DFT results

| Formula | Space group | Case | Method | Remark | Surface energy [J/m2] |
|---|---|---|---|---|---|
| Sc3SiTe2 | C2/m | (10-1) surface | r2SCAN+rVV10 | - | 0.7 |
| Rb2BaO2 | Pbcn, No. 60 | (121) surface | r2SCAN | - | 0.3 |
| SmAg2Zn3 | P6/mmm, No. 191 | (11-20) surface | r2SCAN | - | 1.1 |
| YHf3N4 | R-3m, No. 166 | (01-18) surface | r2SCAN | - | 1.6 |
| G-phase Hf6Co16Ge7 | - | (100) surface | r2SCAN | - | 2.1 |
| tetragonal triiron boride | I-4, No. 82 | (100) surface | r2SCAN | - | 2.6 |
| LiNb2O5 | Cc | (11-1) surface | r2SCAN | - | 0.8 |
| NaBaY(BO3)2 | R-3 | (10-17) surface | r2SCAN | - | 0.9 |
| thallium dodecahydro-closo-dodecaborate (Tl2B12H12) | Fm-3, No. 202 | (210) surface | r2SCAN+rVV10 | - | 0.2 |
| Lu2WO6 | P2/c, No. 13 | (013) surface | r2SCAN | may be polar | 1.2 |
| NiCrTe4 | C2/m | (100) surface | r2SCAN | - | 0.1 |
| NiRhB | C2/m, No. 12 | (20-1) surface, NSP calculation | r2SCAN | - | 2.1 |